Calculated properties

(110)-oriented Co2 Ni1 Pd2 surface [I4mm, no. 107], 5.5 Å film | HSE06 | work function φ 4.55 eV
Al3 Cu1 Ru1 [I4mm, no. 107] | LDA | calculated band-gap energy 0.00 eV